Calculated properties

Task: estimate the r²SCAN+rVV10 result for a full inhibitor layer of phenylphosphonic acid (bound by PhPO3H2 + OH* → PC6H6O3* + H2O) on amorphous SiO2 with 4.1 OH per nm² (1.45 nm² cell, 3.4 molecules per nm²) (remark: this method missed its lab check on layers' densities and losses; one patch of a glass that a learned potential made; the slab has a lower form).
Answer: mean ΔE_rxn per molecule -0.78 eV and ΔE for re-adding the most weakly bound molecule to the layer -0.49 eV

Task: estimate the RPBE//r²SCAN+rVV10 result for a full inhibitor layer of (dimethylamino)trimethylsilane (bound by SiMe3(NMe2) → SiC5H14N* + ½ H2) on clean copper (111) surface (inhibitor coverage 2.7 nm⁻² (molecules), 1.48 nm² cell) (remark: r2SCAN+rVV10 missed its lab check on layers' densities and losses; the full layer is unfavourable at 200 °C and 100 Pa; the full layer's count is a toss-up; this layer may not form).
Answer: mean ΔE_rxn per molecule 1.94 eV and ΔE for re-adding the most weakly bound molecule to the layer 2.19 eV